## AgCdHgBSe4 in I-4
TASK results
theoretical band gap: 0.9 eV

## Sc2NiAl3 in R-3m
sX-LDA results
theoretical band gap: 0.0 eV